Calculated properties

| crystal | case | functional | remark | result |
|---|---|---|---|---|
| the gas-phase abstraction Ti(N(CH3)2)2Cl2 + O → Ti(CH3NCH2)(N(CH3)2)Cl2 + OH | - | PW6B95-D3(BJ)//ωB97X-D3(BJ) | the same calculation in ωB97M-V missed its lab check on transition metals' reaction enthalpies | reaction enthalpy at 298 K -109.3 kJ/mol |
| gas-phase protolysis Ti(N(CH3)2)2Cl2 + HCOOH → Ti(N(CH3)2)2(HCOO)Cl + HCl | - | r2SCAN-D4//ωB97X-D3(BJ) | the same calculation in ωB97M-V missed its lab check on transition metals' reaction enthalpies | reaction enthalpy at 298 K 12.3 kJ/mol |
| the gas-phase protolysis Rh(Me-amd)(CO)2 + PH3 → Rh(PH2)(CO)2 + HMe-amd | HMe-amd: N,N'-dimethylacetamidine, Me-amd: N,N'-dimethylacetamidinate | ωB97M-V//ωB97X-D3(BJ) | this method missed its lab check on transition metals' reaction enthalpies | reaction enthalpy at 298 K 89.6 kJ/mol; Gibbs energy of reaction at 100 °C and 1 bar 71.2 kJ/mol; Gibbs energy of reaction at 200 °C and 1 bar 65.4 kJ/mol; Gibbs energy of reaction at 300 °C and 1 bar 59.3 kJ/mol; Gibbs energy of reaction at 400 °C and 1 bar 53.1 kJ/mol |
| gas-phase abstraction Sc(Me-amd)3 + H → Sc(CH3NC(CH2)NCH3)(Me-amd)2 + H2 | Me-amd: N,N'-dimethylacetamidinate | ωB97M-V//ωB97X-D3(BJ) | this method missed its lab check on transition metals' reaction enthalpies | reaction enthalpy at 298 K -25.8 kJ/mol; Gibbs energy of reaction at 100 °C and 1 bar -39.1 kJ/mol; Gibbs energy of reaction at 200 °C and 1 bar -43.1 kJ/mol; Gibbs energy of reaction at 300 °C and 1 bar -47.4 kJ/mol; Gibbs energy of reaction at 400 °C and 1 bar -51.8 kJ/mol |
| reaction of HfI4 with PH3 to form Hf(PH2)I3 and HI in the gas phase | - | ωB97M-V//ωB97X-D3(BJ) | this method missed its lab check on transition metals' reaction enthalpies | reaction enthalpy at 298 K 127.6 kJ/mol; Gibbs energy of reaction at 100 °C and 1 bar 116.7 kJ/mol; Gibbs energy of reaction at 200 °C and 1 bar 113.2 kJ/mol; Gibbs energy of reaction at 300 °C and 1 bar 109.5 kJ/mol; Gibbs energy of reaction at 400 °C and 1 bar 105.6 kJ/mol |
| vapor-phase ligand metathesis of RuCl4 with Al(C2H5)3 giving Ru(C2H5)Cl3 and Al(C2H5)2Cl | - | ωB97M-V//ωB97X-D3(BJ) | not checked against measurements; a ground state's spin is unsure | reaction enthalpy at 298 K -164.9 kJ/mol; Gibbs energy of reaction at 100 °C and 1 bar -170.7 kJ/mol; Gibbs energy of reaction at 200 °C and 1 bar -172.7 kJ/mol; Gibbs energy of reaction at 300 °C and 1 bar -174.8 kJ/mol; Gibbs energy of reaction at 400 °C and 1 bar -176.9 kJ/mol |
| the gas-phase protolysis MoH2Cp2 + (CH3)2NNH2 → MoH(CH3N(CH3)NH)Cp2 + H2 | - | ωB97M-V//ωB97X-D3(BJ) | this method missed its lab check on transition metals' reaction enthalpies | reaction enthalpy at 298 K 58.9 kJ/mol; Gibbs energy of reaction at 100 °C and 1 bar 81.7 kJ/mol; Gibbs energy of reaction at 200 °C and 1 bar 87.9 kJ/mol; Gibbs energy of reaction at 300 °C and 1 bar 93.8 kJ/mol; Gibbs energy of reaction at 400 °C and 1 bar 99.5 kJ/mol |
| vapor-phase ligand metathesis of HfF4 with In(CH3)3 giving Hf(CH3)F3 and In(CH3)2F | - | ωB97M-V//ωB97X-D3(BJ) | not checked against measurements | reaction enthalpy at 298 K 93.1 kJ/mol; Gibbs energy of reaction at 100 °C and 1 bar 89.4 kJ/mol; Gibbs energy of reaction at 200 °C and 1 bar 88.2 kJ/mol; Gibbs energy of reaction at 300 °C and 1 bar 86.9 kJ/mol; Gibbs energy of reaction at 400 °C and 1 bar 85.6 kJ/mol |